Simulation summary

Calculations on Na2HCl(11-20) (R-3m, rhombohedral) (5.6 Å film) with HSE06@PBE yield an IP of 5.3 eV.